DFT results

crystal; symmetry; case; functional; remark; result
tetragonal ZrNi2Si5; No. 139; -; DFT-r2SCAN; -; "calculated density 5.295 g/cm³; mean nearest-neighbor separation 2.395 angstrom; cell length a 3.670 angstrom; cell parameter along the c axis 16.25 angstrom; mean first-shell distance at the Si site 2.773 angstrom"
W2NiPt; Pmmm; -; EAM (force field); doubtful: it relaxed to a cell whose proportions differ from the given one's by over 8%; V/N 15.2 Å³/atom
MgBeCd4S6; Cm; -; r2SCANh; -; computed VBM–CBM gap 2.94 eV
tetragonal Eu4Sb2O; No. 139; under biaxial strain of +2.4% in the (001) plane; DFT-r2SCAN; -; magnetic moment 4.00 μ_B/atom
K2Na2PoS; P4/nmm; -; DFT-PBEsol; -; computed Eg^dir 1.342 eV
SrLiP; P63/mmc; on the lattice of SrLiAs; DFT-r2SCAN; -; "elastic tensor component C33 64.63 GPa; elastic tensor component C44 32.77 GPa; Poisson's ratio (Voigt–Reuss–Hill average) 0.147; longitudinal sound speed in the polycrystalline material 5.218 km s⁻¹; polycrystalline transverse sound velocity 3.355 km s⁻¹; θD from the mean sound velocity 381.1 K"
orthorhombic TiRu4Ge3; No. 47; -; DFT-PBEsol; -; computed VBM–CBM gap 0.00 eV
triclinic ZrTeSe; No. 1; ordering with P1 symmetry, 67% of pairs unlike; DFT-PBEsol; -; "calculated density 7.061 g/cm³; mean nearest-neighbor separation 2.795 angstrom; cell length a 5.708 angstrom; cell parameter along the b axis 7.325 angstrom; cell parameter along the c axis 7.425 angstrom"